DFT results

According to r2SCAN+rVV10, a surface Hf atom (bonded to 5 F and 3 O, and to N of the adsorbate; 1.6 Å below the adsorbate-free surface's top heavy atom) beside intact adsorbed N2H4 on fluorinated (-111) face of monoclinic-phase HfO2 carrying 18.3 fluorine atoms per square nanometer (θ = 0.76 nm⁻²) (remark: the surface is metastable, as it has a lower form; a bond of the surface opens) has a min. Hf-F bond distance of 1.91 Å, a Hf-F bond length (max) of 2.46 Å, a min. Hf-O bond distance of 2.04 Å, a Hf-O bond length (max) of 2.32 Å and an interatomic distance of the Hf-N bond (substrate to adsorbate) of 2.57 Å.